{"formula": "Nb2CAs MAX phase", "case": "nitrogen atom occupying a carbon lattice site, 1/8 substitution", "xc": "r2SCAN", "density of states N(E) averaged over approximately EF ± 0.4 eV [states/eV per atom]": 0.349}
{"formula": "GeSi2C2Sn", "sg": "P3m1", "xc": "PBEsol", "remark": "doubtful", "density of states N(E) averaged over approximately EF ± 0.4 eV [states/eV per atom]": 0.123}
{"formula": "NbWMo2Se8", "sg": "Pmm2", "case": "neutral missing molybdenum atom (site 1 of 2), 24 atoms per supercell", "xc": "LAK", "density of states N(E) averaged over approximately EF ± 0.4 eV [states/eV per atom]": 0.534}
{"formula": "Re3As2S3", "sg": "P-62m", "case": "neutral missing rhenium atom, 24 atoms per supercell", "xc": "PBE", "density of states N(E) averaged over approximately EF ± 0.4 eV [states/eV per atom]": 0.557}
{"formula": "TiHfCN", "sg": "R3m", "case": "Zr substituting for Hf (next to 6 N), 12.5% Zr", "xc": "PBEsol", "density of states N(E) averaged over approximately EF ± 0.4 eV [states/eV per atom]": 0.279}
{"formula": "In2SiS", "sg": "R3m", "case": "neutral missing sulfur atom, 28 atoms per supercell", "xc": "PBEsol", "density of states N(E) averaged over approximately EF ± 0.4 eV [states/eV per atom]": 0.291}
{"formula": "SnSi4Ge5", "sg": "Cm", "case": "neutral Si vacancy (site 2 of 4), 30-atom cell", "xc": "rev-vdW-DF2", "density of states N(E) averaged over approximately EF ± 0.4 eV [states/eV per atom]": 0.209}
{"formula": "hexagonal diamond Sn", "case": "substitutional arsenic, 1/36 substitution", "xc": "LDA", "density of states N(E) averaged over approximately EF ± 0.4 eV [states/eV per atom]": 0.192}